DFT results

HfZrO4 [No. 7], scandium–scandium defect pair (Sc(Hf)–Sc(Hf)), polar orthorhombic phase, Hf and Zr in alternate (001) planes, charge -1, spin 1/2, about C1 symmetry, nucleus: Sc with 7 O at 2.06 to 2.30 Å, part of the defect, 2.25 Å from the atom with the most spin / hybrid DFT (HSE06) (remark: transition-metal guests' couplings missed their lab check; this charge is never the stable one) / isotropic ⁴⁵Sc hyperfine coupling constant A_iso -11.2 MHz / axial anisotropic part b of the scandium-45 hyperfine tensor (A∥ = a + 2b) 0.47 MHz